Simulation summary

* Ta solute at the Σ9(114)[1-10] STGB in fcc Cu, solute on the Cu site 0.6 Å away from the interface plane, boundary area of 1.08 nm² per solute atom: r²SCAN (remark: this method missed its lab check) segregation energy ΔE_seg from a bulk Cu substitutional site (negative if bound) 0.08 eV
* V segregant at the Ta-terminated Cu(111)/WC-type TaN(0001) coincidence interface, one impurity atom per 0.66 nm², near-coincidence match of 4:3 surface cells, in-plane rotation 30°, misfit accommodated by straining TaN -0.6% and -0.6%: RPBE (remark: not checked against measurements; an idealized interface, with no sites tried inside the TaN) min E_seg vs. substitutional solute in bulk Cu (E_seg < 0: segregation favored) -0.51 eV
* Mn impurity at the coincidence interface of (111)-oriented Cu and (110)-oriented Mo, Γ = 1/1.11 atoms/nm², 10:8 interface supercell, twisted by 5.3°, Mo lattice strained 0.3% and -1.7%: GGA-PBEsol (remark: not checked against measurements; an idealized interface, with no sites tried inside the Mo) min E_seg vs. substitutional solute in bulk Cu (E_seg < 0: segregation favored) -0.22 eV
* bromine at the coincidence-lattice interface of copper (111) with the nitrogen-terminated (111) face of TiN, one impurity atom per 0.66 nm², near-coincidence match of 4:3 surface cells, in-plane rotation 30°, misfit accommodated by straining TiN -2.4% and -2.4%: r²SCAN (remark: not checked against measurements; an idealized interface, with no sites tried inside the TiN) min E_seg vs. substitutional solute in bulk Cu (E_seg < 0: segregation favored) -0.11 eV
* In at the coincidence interface of Cu(111) with two sheets of graphene, 1 solute atom/0.66 nm², supercell matching 12:13 surface cells, rotation θ = 16.1°, ε(graphene) = -1.5%, -1.5%: r²SCAN+rVV10 (remark: not checked against measurements; an idealized interface, with no sites tried inside the graphene) min E_seg vs. substitutional solute in bulk Cu (E_seg < 0: segregation favored) -0.96 eV
* Re at the coincidence heterointerface of Cu(111) on Si-terminated 3C-SiC(111), solute in place of Cu, 1.0 Å away from the interface plane, areal density one solute per 0.72 nm², 13:9 cell matching, rotation angle 13.9°, SiC in-plane strains of -1.4% and -1.4%: r²SCAN (remark: not checked against measurements; an idealized interface, with no sites tried inside the SiC) segregation energy ΔE_seg from a bulk Cu substitutional site (negative if bound) -1.15 eV
* Pd at the Cu(111)/N-terminated wurtzite AlN(000-1) coincidence interface, one impurity atom per 0.72 nm², near-coincidence match of 13:9 surface cells, in-plane rotation 13.9°, misfit accommodated by straining AlN -2.2% and -2.2%: GGA-PBEsol (remark: not checked against measurements; an idealized interface, with no sites tried inside the AlN; the cell's two interfaces act on each other across the thin layer) min E_seg vs. substitutional solute in bulk Cu (E_seg < 0: segregation favored) -0.04 eV
* Br at the coincidence-site-lattice interface Cu(111)/bcc Ta(110), Γ = 1/0.78 atoms/nm², 14:10 interface supercell, twisted by 10.2°, Ta lattice strained 3.1% and -2.7%: GGA-PBEsol (remark: not checked against measurements; an idealized interface, with no sites tried inside the Ta) min E_seg vs. substitutional solute in bulk Cu (E_seg < 0: segregation favored) -0.75 eV
* F at the coincidence interface of Cu(111) with Al-terminated α-Al2O3(0001), substituting for Cu 0.5 Å from the interface plane, one solute atom per 0.72 nm², matched at 13:4 surface cells, rotated by 13.9°, Al2O3 strained by -4.2% and -4.2%: r²SCAN (remark: not checked against measurements; an idealized interface, with no sites tried inside the Al2O3; the cell's two interfaces act on each other across the thin layer; the solute relaxes over 1 Å off that site) segregation energy ΔE_seg from a bulk Cu substitutional site (negative if bound) -2.35 eV
* Mg at the coincidence interface of Cu(111) with two sheets of 2H-MoS2, on the most loosely packed Cu site, 1.04 nm²/solute, 19:12 matched surface cells, rotated 6.6°, MoS2 strained by -0.2%/-0.2%: r²SCAN+rVV10 (remark: not checked against measurements; an idealized interface, with no sites tried inside the MoS2) segregation energy ΔE_seg from a bulk Cu substitutional site (negative if bound) -0.30 eV
* Te at the coincidence interface of Cu(111) with Ru(0001), one solute atom per 0.72 nm², matched at 13:12 surface cells, rotated by 16.1°, Ru strained by -2.7% and -2.7%: RPBE (remark: not checked against measurements; an idealized interface, with no sites tried inside the Ru) min E_seg vs. substitutional solute in bulk Cu (E_seg < 0: segregation favored) -0.52 eV